Computed values

[r2SCAN] Sc₄Rh₈Zn₂CdGa [I4/mmm] (remark: doubtful): formation energy referenced to the P4/mmm phases of Sc₂Rh₄ZnGa and Sc₂Rh₄ZnCd = -4.000 meV per atom